Computed values

Task: estimate the r2SCAN result for monoclinic In<sub>3</sub>Ag<sub>7</sub>(100) surface [C2/m, #12] (14.6 Å thick layer).
Answer: E<sub>vac</sub> − E<sub>F</sub> 4.21 eV

Q: What does MEAM (force field) give for CoPd5 [Cmmm]?
A: The lowest zone-center optical phonon frequency (negative if imaginary) is 133.7 cm-1.